According to r2SCAN+rVV10, the band of the bend of OH bonded to Ru and Si (one mode per cell) at the reacting site before the step O-Ru(EtCp)* + N2H4 → O-Ru(NHNH2)* + EtCpH (earlier: Ru(EtCp)(dmpd) binds at O-H and loses dmpd as Hdmpd; dmpd = 2,4-dimethylpentadienyl) on hydroxylated α-cristobalite SiO2(101) (single silanols, 4.9 OH/nm²) (simulation cell of 1.6 nm²) (remark: not checked against measurements) has an IR band intensity per simulation cell (electric field along the surface normal) of 8.7 km/mol.